DFT results

| formula | space group | system | theory | remark | result |
|---|---|---|---|---|---|
| M'-gadolinium tantalate | - | +1% biaxial strain parallel to (001) | HSE06 | - | largest atomic spin magnetic moment 6.939 μ_B; E_strained − E_unstrained 1.958 meV per atom; mean in-plane stress (negative in compression) 2.465 GPa |
| rhombohedral Y2NiGeO6 | No. 148 | - | MS1 | - | largest atomic spin magnetic moment 1.680 μ_B |
| rhombohedral PtNiCl6 | No. 148 | - | TASK | - | largest atomic spin magnetic moment 1.566 μ_B |
| rhombohedral HgMn4STe4 | No. 160 | - | HSE06 | not the ground state | largest atomic spin magnetic moment 4.699 μ_B |
| rhombohedral SnNiF6 | No. 148 | pressurized to 10 GPa | PBEsol+SOC | - | largest atomic spin magnetic moment 1.676 μ_B; maximum absolute m_orb over all atomic sites 0.153 μ_B |
| CuSiO3 | Pmma | +1% biaxial strain in the (001) plane | rVV10 | not the ground state | largest atomic spin magnetic moment 0.665 μ_B; E_strained − E_unstrained 1.205 meV per atom; mean in-plane stress (negative in compression) 1.632 GPa |
| orthorhombic RhLi3O4 | No. 65 | - | LAK | not the ground state | largest atomic spin magnetic moment 1.016 μ_B |
| rhombohedral VSrF6 | No. 166 | - | r2SCAN-L | - | largest atomic spin magnetic moment 0.940 μ_B |
| FeHCl6 | C2/m | at 2 GPa | SCAN | - | largest atomic spin magnetic moment 2.464 μ_B |
| rhombohedral Ga3GdO6 | No. 146 | -2.4% [0001] uniaxial strain | RS-DDH | - | largest atomic spin magnetic moment 6.842 μ_B |
| tetragonal InMn2CuTe4 | No. 121 | - | TASK | - | largest atomic spin magnetic moment 4.439 μ_B |
| LiSrCuF6 | P312 | +0.75% uniaxial strain along [1-100] | HSE06 | - | largest atomic spin magnetic moment 1.313 μ_B; E_strained − E_unstrained 0.140 meV per atom; axial stress under uniaxial loading (tensile positive) 0.444 GPa |
| CrNiF6 | R-3 | - | r2SCAN | - | largest atomic spin magnetic moment 1.824 μ_B |
| Cu2CrScO4 | P2/m | on the lattice of Cu2CrGaO4 | AM05 | - | largest atomic spin magnetic moment 2.617 μ_B |
| trigonal MnCd2I6 | No. 162 | constrained to the Ca2MnI6 lattice | HSE06 | - | largest atomic spin magnetic moment 4.563 μ_B |
| tetragonal GdSF (gadolinium fluorosulfide) | No. 129 | - | HSE06 | - | largest atomic spin magnetic moment 6.983 μ_B |
| BaSr2NiO4 | C2/c | - | r2SCAN+rVV10 | - | largest atomic spin magnetic moment 1.379 μ_B |
| triclinic MnAsSe4 | No. 2 | - | HSEsol | - | largest atomic spin magnetic moment 3.541 μ_B |
| In2MnZnF6 | Fm-3m | +1% biaxial strain in the (110) plane | r2SCAN+rVV10 | - | largest atomic spin magnetic moment 4.418 μ_B; E_strained − E_unstrained 0.889 meV per atom; mean in-plane stress (negative in compression) 0.989 GPa |
| rhombohedral CsOsF6 (cesium hexafluoroosmate(V)) | No. 166 | - | MS-B86bl | - | largest atomic spin magnetic moment 2.246 μ_B |
| BaVF6 | R-3m | - | AM05 | - | largest atomic spin magnetic moment 0.937 μ_B |
| tetragonal VRb2F4 | No. 139 | +1% biaxial strain parallel to (001) | LC-ωPBE | - | largest atomic spin magnetic moment 2.442 μ_B; E_strained − E_unstrained 1.157 meV per atom; mean in-plane stress (negative in compression) 1.029 GPa |
| In2MnMgF6 | Fm-3m | - | r2SCAN | - | largest atomic spin magnetic moment 4.452 μ_B |
| monoclinic Gd2Si2O7 (gadolinium pyrosilicate) | No. 12 | pressurized to 10 GPa | DD-r2SCANH | - | largest atomic spin magnetic moment 6.938 μ_B |